At the DFT (PBEsol) level, Ni2GaAl (space group Fm-3m, #225) shows an electron-phonon coupling constant λ of 0.359 and an electrons' mean free path at 300 K of 13.42 nm.

According to DFT (PBEsol), Cu3Ni3Sn2 (space group Fmmm, #69) (ε_biax = -1.5% in the (100) plane) (remark: without LO-TO splitting) has a highest zone-center phonon of 258 cm-1.

According to optB88-vdW, Ge2BiInTe5 (space group Cm, #8) has an electron effective mass of 0.37 m_e.

At the CHGNet 0.3.0 (machine-learned potential) level, aluminium nitride (space group Fm-3m, #225) (+2.4% shear, axes [110] and [001]) shows an energy relative to the unstrained cell of 3.118 meV/atom and a shear stress of 4.828 GPa.